Within r²SCAN+rVV10, the reaction Y(acac)2* + F* + Sn(acac)2(g) → Y(acac)3* + SnF(acac)(g) at a top Y atom (originally bonded to 3 O and 3 F) on fluorinated bixbyite Y2O3(111), with 3.1 F per nm² (1.94 nm² cell) (remark: not checked against measurements; a state may be metastable) is found to have a reaction energy of the ligand's uptake of 0.34 eV.
TiN (titanium mononitride) in Fm-3m (under negative hydrostatic pressure) was studied in DFT-PBEsol (remark: past the first instability in r2SCAN), where its hydrostatic tensile stress at a mean linear strain of 6% equals 36.1 GPa, its hydrostatic tensile stress at a mean linear strain of 8% equals 42.3 GPa, its hydrostatic tensile stress at a mean linear strain of 10% equals 46.4 GPa, its hydrostatic tensile stress at a mean linear strain of 12% equals 49.0 GPa, its hydrostatic tensile stress at a mean linear strain of 14% equals 50.5 GPa and its hydrostatic tensile stress at a mean linear strain of 16% equals 51.0 GPa.
adsorbed HCOO on Mo(110) was studied in optB88-vdW//rev-vdW-DF2 (remark: the same calculation in rev-vdW-DF2 missed its lab check), where its formation energy referenced to gas-phase H2O, CH4 and H2 equals -0.26 eV.
gaseous AlH2(OSiH3) (name: dihydrido(siloxo)aluminium) was studied in ωB97X-D3(BJ), where its Hirshfeld charge of the aluminum atom equals 0.60 e, its stockholder (Hirshfeld) charge on each H atom attached solely to the central Al equals -0.16 e and its Hirshfeld charge on the siloxo ligand equals -0.29 e.
Within ωB97M-V/C-PCM//B3LYP-D4, the aqueous oxidation of the Si-Si bond of Si(OH)3-SiH3 (a cluster model of silicon) by HOCl (3 further explicit waters, etchant at 1 mol/L, one-step oxidation) (remark: this method missed its lab check) is found to have a Gibbs energy change ΔG for forming the prereaction complex from the separated reactants at 25 °C of 19.8 kJ mol⁻¹, a Gibbs energy of the transition state relative to the separated reactants (2 Si-O bonds form, Si-Si breaks, O-Cl breaks and 3 H transfers, 25 °C) of 78.6 kJ/mol and a relative free energy of the product complex (PC) at 25 °C, with the sum of the isolated reactants set to zero of -472.6 kJ mol⁻¹.
Within r²SCAN+rVV10, one K atom on a free-standing GaS monolayer missing one S atom from its upper face (relaxed adsorption configuration, approached from below) is found to have a Bader effective charge of K, positive for electron loss of 0.90 e, a site-projected moment of K (Hirshfeld scheme) of 0.00 Bohr magnetons, a total spin moment of the cell of 1 Bohr magnetons and a shortest K–S interatomic distance of 3.10 angstrom.
charge-compensated wurtzite Ga0.75Sc0.25N with 4.17% of the cation sites and 4.17% of the N sites vacant (relaxed lattice parameters and positions (zero stress), one Ga34Sc12N46 SQS, no configurational averaging) was studied in DFT-r2SCAN (remark: not checked against measurements), where its clamped static relative permittivity perpendicular to the c axis equals 11.53 and its static dielectric constant parallel to c at constant strain, ε_∥^S equals 13.34.
RuO4 adsorbed on amorphous SiO2 with 2.1 OSiMe3 and 2.1 OH per nm² (coverage 0.69 × 10¹⁴ cm⁻², molecular state) was studied in r²SCAN+rVV10 (remark: distant slab atoms move, so it may depend on the cell's size; one small patch, and a learned potential made the glass; the surface is metastable, as it has a lower form; at best metastable, as a reacted form is lower in r2SCAN+rVV10), where its shortest adsorbate-surface Ru(ads)···O(surf) contact (non-bonded) equals 3.30 angstrom and its maximum change in Ru–O bond length upon adsorption equals 0.003 angstrom.